Calculated properties

tetragonal YZnGa₂ (space group P4/mmm, no. 123), neutral yttrium self-interstitial (Yᵢ), periodic cell with 32 atoms
functional: BEEF-vdW
DOS near E_F (about ±0.4 eV): 0.455 states/eV per atom

orthorhombic Mo₂Si₃Ge (010) (space group Amm2, no. 38), film thickness 6.8 Å
functional: DFT-r2SCAN
specific surface energy: 2.14 J/m²

monoclinic Ta₃WS₇Se (space group Cm, no. 8), nitrogen at the sulfur position (NS) (site 6 of 7), 1 in every 21 substituted
functional: DFT-HSE06
remark: doubtful: it includes the strain energy of another functional's geometry
substitution energy: 1.34 eV

monoclinic CdMn₂Br₆ (space group C2/m, no. 12), nanosheet, 2 monolayers
functional: r²SCAN+rVV10
average nearest-neighbour interatomic distance: 2.699 Å
distance between the outermost atomic planes: 9.453 Å
mean spacing of neighbouring layers: 6.311 Å

tetragonal CaZnSi₂N₄ (space group I4̄, no. 82)
functional: MACE-MPA-0 (machine-learned potential)
volume per atom: 11.5 Å³/atom

Sc6Ir5Pt (space group Cmmm)
functional: DFT (LDA)
calculated energy band gap: 0.00 eV

orthorhombic Ag₂GeTe₃ (100) (space group Imm2, no. 44), film thickness 8.9 Å
functional: DFT-HSE06
calculated minimum vertical band gap: 1.043 eV

trigonal SnPt₂Se₆ (space group P3̄1m, no. 162), nanosheet, 2 monolayers
functional: HSE06+D3
remark: doubtful
m_h* (harmonic average over directions): 1.016 m0

cubic BaNbO₃, antimony at the niobium position (SbNb), 1 in every 8 substituted
functional: DFT-PBEsol
remark: doubtful
substitution energy: 5.73 eV

In₅P₂Sb₃, (010) thin film, thickness t ≈ 9 Å (ordered-cell indices), Al substitution at the outermost In sites
functional: DFT-r2SCAN
work function: 4.65 eV

orthorhombic Sc₃CuZn₂CdSi₂ (space group Amm2, no. 38)
functional: DFT-HSE06
DOS near E_F (about ±0.4 eV): 0.231 states/eV per atom

hexagonal Mg₂RhAl₃ (space group P6₃/mmc, no. 194), neutral aluminum antisite on the rhodium site (AlRh), periodic cell with 36 atoms
functional: DFT-r2SCAN
avg. 1NN radial relaxation around the defect (+ outward, − inward): 0.097 Å
displacement d_max of the most displaced host atom: 0.103 Å

Ag4Cu (space group P4/mmm), (110) surface, 4.0 Å film
functional: DFT (LDA)
remark: doubtful
DOS near E_F (about ±0.2 eV): 0.364 states/eV per atom

monoclinic SrCa₂Ag₉ (space group C2/m, no. 12), neutral calcium self-interstitial (Caᵢ), periodic cell with 36 atoms
functional: optB88-vdW
DOS near E_F (about ±0.4 eV): 0.455 states/eV per atom

rhombohedral PdZnF₆ (space group R3̄, no. 148), gallium at the zinc position (GaZn), 1 in every 4 substituted
functional: PBEsol+U
total spin moment per cell: 0.934 Bohr magnetons
maximum site-projected spin moment: 0.193 Bohr magnetons

Mo4ReS8Se2 (space group Cm), sheet, 1 layer
functional: r²SCAN+D3(BJ)+SOC
remark: doubtful: the average over energy may be far from the value at the Fermi level itself, and can even change the other way
DOS near E_F (about ±0.2 eV): 0.450 states/eV per atom